Simulation summary

cubic Mo (Im3̄m, No. 229), one carbon atom captured by a single vacancy, C adjacent to 5 Mo by PBEsol on rescaled r2SCAN geometries (remark: not checked against measurements) → ZPE-uncorrected E_bind(C_i–vacancy) with attraction taken as positive 1.63 eV, C–vacancy binding energy (relative to interstitial C, positive for attraction, with r2SCAN ZPE correction) 1.65 eV
cubic Co (Fm3̄m, No. 225), one carbon atom captured by a single vacancy, FM, C coordinated by 5 Co by r2SCAN on rescaled RPBE geometries (remark: not checked against measurements; this functional tends to overestimate metals' moments) → ZPE-uncorrected E_bind(C_i–vacancy) with attraction taken as positive 0.35 eV, E_b(C–vacancy) for interstitial C (positive = attractive, incl. RPBE ZPE) 0.36 eV
cubic RuSi (Pm3̄m, No. 221), one C atom captured by the Ru monovacancy, C adjacent to 2 Si and 3 Ru by PBEsol on rescaled r2SCAN geometries (remark: not checked against measurements) → ZPE-uncorrected E_bind(C_i–vacancy) with attraction taken as positive 0.90 eV, C–vacancy binding energy (relative to interstitial C, positive for attraction, with r2SCAN ZPE correction) 0.90 eV
cubic Nb (Im3̄m, No. 229), one carbon atom captured by a single vacancy, C adjacent to 6 Nb by r2SCAN+rVV10 on rescaled r2SCAN geometries (remark: not checked against measurements) → ZPE-uncorrected E_bind(C_i–vacancy) with attraction taken as positive 0.42 eV, C–vacancy binding energy (relative to interstitial C, positive for attraction, with r2SCAN ZPE correction) 0.42 eV
orthorhombic Ni₂Si (Pnma, No. 62), one C atom captured by the Ni monovacancy, lowest in energy of the symmetry-distinct Ni sites, C coordination: 3 Ni + 3 Si by RPBE on rescaled r2SCAN geometries (remark: not checked against measurements) → ZPE-uncorrected E_bind(C_i–vacancy) with attraction taken as positive 0.28 eV, C–vacancy binding energy (relative to interstitial C, positive for attraction, with r2SCAN ZPE correction) 0.31 eV
orthorhombic SiTi (Pnma, No. 62), one C atom captured by the Ti monovacancy, C adjacent to 2 Si and 3 Ti by r2SCAN (remark: not checked against measurements) → ZPE-uncorrected E_bind(C_i–vacancy) with attraction taken as positive 0.50 eV, vacancy trapping energy of interstitial carbon with zero-point correction (positive when trapping is favorable) 0.50 eV
cubic AlRu (Pm3̄m, No. 221), one C atom captured by the Ru monovacancy, C adjacent to 2 Al and 3 Ru by PBEsol on rescaled r2SCAN geometries (remark: not checked against measurements; a site further from the vacancy may bind it more) → ZPE-uncorrected E_bind(C_i–vacancy) with attraction taken as positive -0.06 eV, C–vacancy binding energy (relative to interstitial C, positive for attraction, with r2SCAN ZPE correction) -0.06 eV
orthorhombic Si₂Ti (Fddd, No. 70), one C atom captured by the Si monovacancy, C adjacent to 3 Si and 1 Ti by RPBE on rescaled r2SCAN geometries (remark: not checked against measurements) → ZPE-uncorrected E_bind(C_i–vacancy) with attraction taken as positive 1.36 eV, C–vacancy binding energy (relative to interstitial C, positive for attraction, with r2SCAN ZPE correction) 1.37 eV